Formula, Symmetry, Case, Method, Remark, Result
zinc-blende ZnSe, F-43m, "bands: hse06, direction: fastest, kelvin: 300, field: 100, length: 50", ensemble Monte Carlo (on r2SCAN's valleys corrected by HSE06), -, electron peak velocity v_peak 1.83 10⁷ cm/s; field strength at which the electron drift velocity rises to 90% of its maximum 22 kV/cm; field E_peak of maximum electron drift velocity 28 kV/cm; electron velocity roll-off from the peak field Ep to 2E_p 35 %; drift velocity of electrons in an electric field of 100 kV/cm 0.89 10⁷ cm/s; average carrier energy for electrons under a 100 kV/cm applied field 1.217 eV
HgBeTe2, I-42d, "bands: hse06, direction: fastest, kelvin: 300, field: 100, length: 50, height: 0.6", "ensemble Monte Carlo (on r2SCAN's valleys corrected by HSE06, with an input set by hand)", with an input chosen by hand, electron peak velocity v_peak 1.28 10⁷ cm/s; field strength at which the electron drift velocity rises to 90% of its maximum 15 kV/cm; field E_peak of maximum electron drift velocity 19 kV/cm; electron velocity roll-off from the peak field Ep to 2E_p 25 %; drift velocity of electrons in an electric field of 100 kV/cm 0.80 10⁷ cm/s; average carrier energy for electrons under a 100 kV/cm applied field 0.707 eV
ThCu2P2, P-3m1, "bands: hse06, direction: fastest, kelvin: 300, field: 100, length: 50, screening: 0.04", "ensemble Monte Carlo (on r2SCAN's valleys corrected by HSE06, with an input set by hand)", with an input chosen by hand, electron peak velocity v_peak 1.24 10⁷ cm/s; field strength at which the electron drift velocity rises to 90% of its maximum 26 kV/cm; electron velocity roll-off from the peak field Ep to 2E_p 16 %; drift velocity of electrons in an electric field of 100 kV/cm 0.98 10⁷ cm/s; average carrier energy for electrons under a 100 kV/cm applied field 0.258 eV; mean electron velocity over the first 50 nm of travel (E = 100 kV/cm) 1.45 10⁷ cm/s
Mg4ZnO5, C2/m, -, ensemble Monte Carlo (on r2SCAN's valleys corrected by HSE06), -, electron peak velocity v_peak 2.42 10⁷ cm/s; field strength at which the electron drift velocity rises to 90% of its maximum 560 kV/cm; μe along the field (Monte Carlo) 250 cm²/(V s); average carrier energy for electrons under a 300 kV/cm applied field 0.081 eV; mean electron velocity over the first 50 nm of travel (E = 300 kV/cm) 1.60 10⁷ cm/s; drift velocity of electrons in an electric field of 300 kV/cm 1.64 10⁷ cm/s